DFT results

Formula	Space group	System	Method	Remark	Result
one Zn adatom on unsupported graphene with a four-atom hole (a C and its three first neighbours) whose 6 dangling bonds are each passivated by one H	-	-	r²SCAN+rVV10	not checked against measurements	through-plane migration barrier across the sheet from the landing site 1.48 eV
P42/nmc tetragonal HfO$_{2}$ containing 3.12% scandium and 3.12% tantalum on the metal sites	-	cell and ions relaxed to zero stress, single Hf$_{30}$ScTaO$_{64}$ SQS cell	hybrid DFT (HSE06)	not checked against measurements; the tetragonal cell is distorted, and is tetragonal only on average; the cell is held, and may deform if free	tr(ε$_{∞}$)/3 4.39
free-standing rutile (P42/mnm) GeO$_{2}$(110) slab with 4 cation layers	-	2×1 slab model with a 36 Å² cross section, 4 H$_{2}$O added to each of its two faces	one-shot HSE06 on r²SCAN+rVV10 orbitals and geometries	not checked against measurements; some molecules are loosely bound and turn easily; sensitive to the arrangement of H; the k-mesh can miss a band edge	ionization energy averaged over both surfaces 7.36 eV; electron affinity χ (two-surface average) 3.23 eV; calculated band gap (counting any surface states) 4.13 eV
WO$_{3}$	P2$_{1}$/c, #14	ruthenium incorporated on the tungsten sublattice (Ru$_{\mathrm{W}}$)	DD-RSH-CAM	-	full width at half maximum of the emission band at 300 K for electron capture at charge 0 0.71 eV
gaseous HfCp(OH)2	-	name: (cyclopentadienyl)dihydroxohafnium	ωB97X-D3(BJ)	-	zero-point energy E$_{ZP}$ 2.974 eV
a free-standing (001) film of 6 cation layers cut from monoclinic (P21/c) ZrO2	-	at +3% biaxial strain, bare	one-shot HSE06 on r²SCAN+rVV10 orbitals and geometries	not checked against measurements; the k-mesh can miss a band edge	ionization energy averaged over both surfaces 7.89 eV; electron affinity χ (two-surface average) 2.68 eV; calculated band gap (counting any surface states) 5.21 eV
the second transition state in the aqueous cleavage of the Si-O bond of SiF3-OB(OH)2 (a cluster model of borosilicate glass) by water (helped by H3PO4)	-	3 further explicit waters, etchant at 1 mol/L, associative path; at this point: H transfer	B3LYP-D4/C-PCM	-	Si–O distance to the leaving group 1.653 Å; imaginary frequency magnitude 522 cm⁻¹
aqueous [P(OH)4]⁺	-	tetrahedral, singlet	B3LYP-D4/C-PCM with no outer waters	-	max. harmonic vib. freq. 3696 cm⁻¹
carbon-depositing step CCHC(C)CHC* → CCHCCHC* + C* on the (10-11) face of ruthenium	-	-	optB88-vdW//rev-vdW-DF2	the same calculation in rev-vdW-DF2 missed its lab check	transition-state energy relative to the adsorbed reactant 1.67 eV
clean Ge(3 ML)/Si(001)-(2×1)	-	reaction AsH3(g) → AsH2* + H* (dissociative adsorption) at the two atoms of one dimer (bare Ge and bare Ge), surface cell area 2.36 nm²	transition-state theory on r²SCAN+rVV10	this method missed its lab check on barriers	log10 of the reaction rate per free site in s⁻¹ from the gas at 1 Torr and 400 °C 2.5; log10 of the reaction rate per free site in s⁻¹ from the gas at 1 Torr and 600 °C 2.5; log10 of the reaction rate per free site in s⁻¹ from the gas at 1 Torr and 800 °C 2.6; log10 of the reaction rate per free site in s⁻¹ from the gas at 1 Torr and 1000 °C 2.7; log10[k(400 °C)/s⁻¹], starting from the adsorbed state 7.1; log10[k(600 °C)/s⁻¹], starting from the adsorbed state 8.3
diamond cubic Si	Fd-3m, #227	defect pair of a substitutional nitrogen impurity and a substitutional selenium impurity (N$_{\mathrm{Si}}$–Se$_{\mathrm{Si}}$), charge +1, atom: Se with 3 Si at 2.42 Å, part of the defect	PBEsol ΔSCF on r²SCAN geometries	such values missed their lab check, which had only other elements; one k-point can split like atoms by about 0.3 eV; less sure, as charge may have moved towards the hole	Se 3d XPS chemical shift vs. Se on the Si site (q = 0) 0.34 eV
neutral Hf atom interacting with a neutral Au atom in vacuum	-	lowest-energy state found, with respect to the isolated atoms	scalar-relativistic CCSD(T)	not checked against measurements	pair potential V(r) at r = 0.45 Å 7525.8 eV; pair potential V(r) at r = 0.9 Å 492.1 eV; pair potential V(r) at r = 1 Å 297.7 eV
monoclinic HfO2	P21/c	P on O's site, on the O site with 3 Hf neighbours at a mean 2.08 Å, net spin 0 μB at charge +7 and 1 μB at charge +6	HISS	it has rearranged away from the named sites; one charge is never the lowest (negative U); an unsure charge correction; the host also self-traps holes; such values missed their lab check	vertical emission energy for radiative hole capture at charge state +6 0.93 eV; vertical photoionization energy for hole emission from charge state +7 5.11 eV
substitutional palladium on an tantalum site in a-Ta$_{4}$N$_{5}$	-	site-averaged	PBEsol on r²SCAN geometries	not checked against measurements; a learned potential made the glass; sites were chosen for an easy hop of the host's atom	energy barrier for hopping into an adjacent Ta vacancy 0.82 eV
Nb/Cu(111) (single adatom)	-	no reaction with the surface	r²SCAN+rVV10	this method missed its lab check	adatom adsorption energy vs. free atom, sign chosen so that positive means bound 3.43 eV
Br atom transfer from adsorbed AlBrI$_{2}$ to the Al-terminated Al$_{3}$Ta(110) surface, leaving AlI$_{2}$*	-	-	harmonic transition-state theory on RPBE//rev-vdW-DF2	-	log10 of the forward rate coefficient in s⁻¹ at 200 °C 9.5; log10 of the forward rate coefficient in s⁻¹ at 300 °C 10.1; log10 of the forward rate coefficient in s⁻¹ at 400 °C 10.4; log₁₀(k_−1/s⁻¹), reverse step, per site with θ = 1 for each reacting adsorbate, T = 300 °C 11.4; log10 of the reaction probability per incident gas molecule at 300 °C 0.0